Crystal  Symmetry  Functional  Result
VMnIrAl  No. 216  r²SCAN  interband threshold energy E_ib 0.84 eV; fraction of incident sunlight absorbed by an opaque specimen 40 %; daylight transmittance of a 10 nm film 7 %; average imaginary part of the interband relative permittivity (800–2500 nm) 7.9
Ca2ScPuN4  No. 10  r²SCAN  magnetization M 0.0 μ_B/atom
V2MnRh9  No. 123  r²SCAN  n(V 3d) per atom summed over filled states 3.7; E_F-referenced center of mass of the occupied V 3d partial DOS -2.34 eV; n(Mn 3d) per atom summed over filled states 5.5; E_F-referenced center of mass of the occupied Mn 3d partial DOS -2.84 eV; n(Rh 4d) per atom summed over filled states 8.2; E_F-referenced center of mass of the occupied Rh 4d partial DOS -3.03 eV
Pt2ZrGa  No. 194  r²SCAN  Pt 5d PDOS at E_F (states/eV/Pt atom) 0.21; Zr 4d PDOS at E_F (states/eV/Zr atom) 0.79; Ga 4s PDOS at E_F (states/eV/Ga atom) 0.031; Ga 4p PDOS at E_F (states/eV/Ga atom) 0.58